First-principles data

* copper (Cu) in Fm3̄m, P bound to a monovacancy, equilibrium vacancies, 1 bar P2, compound formation excluded: r²SCAN (remark: not checked against measurements; beyond the dilute limit, so only a formal value) common logarithm of the equilibrium P-to-host atom ratio in solid solution at 100 °C 7.8, common logarithm of the equilibrium P-to-host atom ratio in solid solution at 400 °C 2.6, common logarithm of the equilibrium P-to-host atom ratio in solid solution at 800 °C 0.2
* vacuum-separated Hf₀.₅Zr₀.₅O₂ (100) slab containing 6 cation layers and constructed from the monoclinic structure (space group P21/c), alternating Hf and Zr planes, 1 O per surface per 27 Å² cell replaced by 2 Cl each: r2SCAN+rVV10 (remark: not checked against measurements; the k-mesh can miss a band edge) electron affinity from the bulk CBM, averaged over both surfaces 4.74 eV
* non-crystalline Si₃N₄ with 4.3 surface NH₂ and 4.3 surface NH per square nanometer, reaction N-[C4H8O]* + HfCp(NMe2)3 → N-Hf(C5H5)(NMe2)2* + [C4H8O]NMe2* (HfCp(NMe2)3 = (cyclopentadienyl)tris(dimethylamido)hafnium) at a full inhibitor layer of butanal (bound by butanal → C4H8O*; 0.9 per nm²), lateral cell area 1.16 nm², under 10 Pa of gas: transition-state theory on r2SCAN+rVV10 (remark: not checked against measurements; a structure isn't fully relaxed; from a constrained structure, not a true saddle; its edge-sharing tetrahedra may be unusually reactive; one patch of a glass that a learned potential made; the final products' energy is unknown; the slab has a lower form; with estimated vibrations) log10 of the net rate per site in s⁻¹ at 150 °C, ignoring competing reactions -58.4, log10 of the net rate per site in s⁻¹ at 250 °C, ignoring competing reactions -48.0, log10 of the net rate per site in s⁻¹ at 350 °C, ignoring competing reactions -41.0
* Ge-Si bond breaking by HF₂⁻(aq) in SiGe modeled as a GeHF₂-SiH₃ cluster, microsolvated by 3 extra waters, 1 mol/L etchant, associative route, not the most favorable path found: r2SCAN-D4/SMD//B3LYP-D4 (remark: this method missed its lab check; rough, as a constrained structure stands in for a saddle; ωB97M-V's barriers for Ge and SiGe are far above those from measured etch rates) activation free energy at 25 °C (largest rise from the reactants or any earlier minimum) 128.1 kJ/mol
* gas-phase dissociative electron attachment e⁻ + RhCp(CO)(SMe2) → RhCp(SMe2)⁻ + CO: B2GP-PLYP-D3(BJ)//ωB97X-D3(BJ) (remark: not checked against measurements) E_th (thermochemical, 0 K) 1.83 eV
* clean (111) surface of platinum, reaction MoCl5 → MoCl4* + Cl* at a full inhibitor layer of (dimethylamino)trimethylsilane (bound by SiMe3(NMe2) → SiC5H14N* + ½ H2; 1.8 per nm²), less one molecule per cell,, surface cell area 1.67 nm²: r2SCAN+rVV10 (remark: an unconfirmed saddle) length of the reacting Mo–Cl bond in the transition-state structure 3.47 Å, length of the reacting Mo–Pt bond in the transition-state structure 2.50 Å, length of the reacting Cl–Pt bond in the transition-state structure 2.32 Å
* WOCl₄ adsorbed on monolayer MoS₂ (freestanding), molecular adsorption, coverage 0.72 nm⁻²: r2SCAN+rVV10 closest nonbonded contact between adsorbate W and surface S 3.91 Å, maximum change in W–Cl bond length upon adsorption 0.004 Å, maximum change in W–O bond length upon adsorption -0.001 Å
* cubic indium oxide, complex of aluminum incorporated on the indium sublattice and nitrogen incorporated on the oxygen sublattice (Al_{In}–N_{O}), +1 charge state, on the indium site with 6 oxygen neighbors between 2.13 and 2.23 Å: r²SCAN (remark: such values missed their lab check) initial-state chemical shift of the oxygen 1s binding energy for one atom 3.9 Å from the centre of the defect, referenced to the perfect lattice 0.17 eV, initial-state chemical shift of the oxygen 1s binding energy for one atom 4.4 Å from the centre of the defect, referenced to the perfect lattice 0.66 eV, initial-state chemical shift of the oxygen 1s binding energy for one atom 4.6 Å from the centre of the defect, referenced to the perfect lattice 0.57 eV
* HfSiO₄ (amorphous), reaction Hf-O + H2O → Hf-OH + H-O of one molecule with one Hf-O bond, at one representative 2.24 Å Hf–O bond, attacked Hf coordinated by 6 O, leaving O by 1 Si and 2 Hf at 104° and 127° to that bond: PBE0-D3(BJ) on r2SCAN+rVV10 geometries (remark: barely checked against measurements; a learned potential made the glass; other bonds change too; probably about 0.2 eV too low, to judge by coupled cluster on molecules; the search is unsure in glasses with a metal; the attacked bond doesn't fully break) transition-state energy relative to the gas-phase molecule and pristine glass 0.40 eV
* reaction Ir(acac)3* → Ir(CH3C(O)CC(CH3)O)(acac)2* + H* on Ir(111) precovered with 15.5 Si per nm², 1.61 nm² cell, acac: acetylacetonate: harmonic transition-state theory on rev-vdW-DF2 (remark: this method missed its lab check on clean surfaces' barriers) log₁₀ of the forward rate constant k_f (s⁻¹) at 200 °C 5.8, log₁₀ of the forward rate constant k_f (s⁻¹) at 300 °C 6.6, log₁₀ of the forward rate constant k_f (s⁻¹) at 400 °C 7.2, log10 of the reactive sticking coefficient at 300 °C -6.8
* the gas-phase ion-pair formation e⁻ + SiH3(nBu) → SiH2(nBu)⁺ + H⁻ + e⁻: r2SCAN-D4//ωB97X-D3(BJ) (remark: not checked against measurements) E_th (thermochemical, 0 K) 9.80 eV
* layer of OH adsorbed on the scandium/silicon-terminated (010) facet of ScSi (indexed with c < a < b), supercell area of 1.16 nm²: RPBE//rev-vdW-DF2 (remark: not checked against measurements; lies above a mixture of thinner and denser layers in rev-vdW-DF2) adsorbate formation energy averaged over the layer, 5.2 nm⁻², with chemical potentials set by H₂O(g) and H₂(g) -1.34 eV
* half-Heusler NiMgSb, crystal structure from r2SCAN: GGA-PBEsol areal ballistic conductance for transport normal to the (001) plane 0.719 ×10¹⁵ S/m², areal ballistic conductance for transport normal to the (110) plane 0.703 ×10¹⁵ S/m², areal ballistic conductance for transport normal to the (111) plane 0.741 ×10¹⁵ S/m²
* amorphous Ga-Zn oxide (Ga:Zn = 2:1), Zn atom (bonded to 4 O; 2.79 Å from the defect) at an O vacancy holding two H (charge 0; as two H on metals; the missing O was bonded to 3 Ga; nearest metals Ga at 1.9 Å, Ga at 2.0 Å, Ga at 2.4 Å, Ga at 3.3 Å and Ga at 3.4 Å): HSE06 on r2SCAN geometries (remark: such values missed their lab check; a learned potential made the glass) electric quadrupole interaction constant C_Q(⁶⁷Zn) -14.1 MHz
* the reaction cyclo[CH(SiH)CHCHCHCH]* → (Cp)* + SiH* on Ni/Si-terminated NiSi(010) (axes b < a < c): harmonic transition-state theory on RPBE//rev-vdW-DF2 log₁₀ of the forward rate constant k_f (s⁻¹) at 200 °C 7.5, log₁₀ of the forward rate constant k_f (s⁻¹) at 300 °C 8.6, log₁₀ of the forward rate constant k_f (s⁻¹) at 400 °C 9.4, 300 °C reverse rate constant per site at unit coverages, log10(k/s⁻¹) 5.5
* carbon (C) in Fd3̄m, substitutional oxygen atom (O_{C}), -2 charge state, 1 × 10²⁰ defects per cm³, excluding phonon scattering by free carriers: r2SCAN + T-matrix and Boltzmann transport (remark: this method missed its lab check on dopants that give free carriers) phonon thermal conductivity at 300 K with mean free paths limited to 20 nm by boundary scattering 60.8 W/(m·K), phonon thermal conductivity at 300 K with mean free paths limited to 100 nm by boundary scattering 156 W/(m·K), phonon thermal conductivity at 300 K with mean free paths limited to 1000 nm by boundary scattering 306 W/(m·K)